DFT results

TASK on r2SCAN+rVV10 geometries run on 2H-WSe2 (space group P63/mmc) with As replacing 2.08% of the Se atoms (6.7×10²⁰ cm⁻³), layered bulk, periodic dopants (q = 0), undoped r2SCAN+rVV10 cell, w/o SOC (remark: the same calculation in HSE06 missed its lab check; the sampled k-points may miss some valleys) finished: m*h,opt = 0.843 m₀, bare free-carrier plasmon energy = 1.05 eV
TASK on r2SCAN+rVV10 geometries run on 2H-WS2 (space group P63/mmc) with As replacing 2.08% of the S atoms (7.7×10²⁰ cm⁻³), layered bulk, periodic dopants (q = 0), undoped r2SCAN+rVV10 cell, w/o SOC (remark: the same calculation in HSE06 missed its lab check) finished: m*h,opt = 0.781 m₀, bare free-carrier plasmon energy = 1.16 eV
r2SCAN run on Si (Fd-3m) substitutionally doped with 1.5×10²¹ cm⁻³ Ga (3.12 at.%), non-SOC calculation, ordered array of neutral impurities, host at its undoped r2SCAN lattice constants (remark: the same calculation in HSE06 missed its lab check) finished: m*h,opt = 0.389 m₀, bare free-carrier plasmon energy = 2.34 eV
TASK on r2SCAN+rVV10 geometries run on 2H-MoSe2 (space group P63/mmc) with As replacing 2.08% of the Se atoms (6.7×10²⁰ cm⁻³), layered bulk, periodic dopants (q = 0), undoped r2SCAN+rVV10 cell, w/o SOC (remark: the same calculation in HSE06 missed its lab check; the sampled k-points may miss some valleys) finished: m*h,opt = 0.987 m₀, bare free-carrier plasmon energy = 0.969 eV
TASK on r2SCAN geometries run on SiGe (F-43m) with In replacing 3.7% of the Si atoms (8.7×10²⁰ cm⁻³), atomically ordered alloy, neutral dopants on a regular lattice, r2SCAN cell of the dopant-free crystal, SOC off (remark: the same calculation in HSE06 missed its lab check) finished: m*h,opt = 0.312 m₀, bare free-carrier plasmon energy = 1.96 eV
r2SCAN run on B-doped Si3Ge (P-4m2, 2.08% of Si sites substituted, 7.5×10²⁰ cm⁻³), ordered alloy, periodic array of neutral dopants, site beside 4 Si, at the undoped r2SCAN lattice, site symmetry -42m, no spin-orbit coupling (remark: the same calculation in HSE06 missed its lab check; another form is close in energy, and other methods may prefer it) finished: m*h,opt = 0.345 m₀, bare free-carrier plasmon energy = 1.73 eV
LAK on r2SCAN geometries run on SiGe (F-43m) with Al on 1.56% of the Si sites (3.7×10²⁰ cm⁻³), ordered alloy, periodic array of neutral dopants, at the undoped r2SCAN lattice, no spin-orbit coupling (remark: the same calculation in HSE06 missed its lab check) finished: m*h,opt = 0.324 m₀, bare free-carrier plasmon energy = 1.25 eV
TASK on r2SCAN+rVV10 geometries run on 2H-WSe2 (P63/mmc) with Nb on 2% of the W sites (3.2×10²⁰ cm⁻³), bulk layered crystal, periodic array of neutral dopants, at the undoped r2SCAN+rVV10 lattice, no spin-orbit coupling (remark: the same calculation in HSE06 missed its lab check; the sampled k-points may miss some valleys) finished: m*h,opt = 0.839 m₀, bare free-carrier plasmon energy = 0.728 eV
r2SCAN run on Si (Fd-3m) substitutionally doped with 1.5×10²¹ cm⁻³ In (3.12 at.%), non-SOC calculation, ordered array of neutral impurities, host at its undoped r2SCAN lattice constants (remark: the same calculation in HSE06 missed its lab check; the mass is rough, as the band is strongly mixed) finished: m*h,opt = 0.399 m₀, bare free-carrier plasmon energy = 2.31 eV
TASK on r2SCAN+rVV10 geometries run on 2H-MoSe2 (P63/mmc) with Nb on 2% of the Mo sites (3.2×10²⁰ cm⁻³), bulk layered crystal, periodic array of neutral dopants, at the undoped r2SCAN+rVV10 lattice, no spin-orbit coupling (remark: the same calculation in HSE06 missed its lab check) finished: m*h,opt = 0.935 m₀, bare free-carrier plasmon energy = 0.690 eV
r2SCAN run on SiGe (F-43m) with Ga replacing 3.7% of the Si atoms (8.7×10²⁰ cm⁻³), atomically ordered alloy, neutral dopants on a regular lattice, r2SCAN cell of the dopant-free crystal, SOC off (remark: the same calculation in HSE06 missed its lab check) finished: m*h,opt = 0.325 m₀, bare free-carrier plasmon energy = 1.92 eV
TASK on r2SCAN geometries run on Si3Ge (P-4m2) with Al on 12.5% of the Ge sites (1.5×10²¹ cm⁻³), ordered alloy, periodic array of neutral dopants, at the undoped r2SCAN lattice, no spin-orbit coupling (remark: the same calculation in HSE06 missed its lab check) finished: m*h,opt = 0.353 m₀, bare free-carrier plasmon energy = 2.43 eV